At the rev-vdW-DF2 on r2SCAN+rVV10 geometries level, one CO molecule in densified amorphous SiO2 network (at the bottleneck of one simulation cell, within a ring of 7 Si and 7 O, centered 2.03 Å from the nearest atom of the unperturbed glass, shortest contact C···O 2.41 Å) (remark: not checked against measurements; the glass is a bond-switching model) shows an activation energy for permeation, from the gas phase to the top of the easiest path through the glass of 1.99 eV and a diffusion barrier (highest point on the lowest-barrier path through the glass, relative to the lowest-energy site) of 2.00 eV.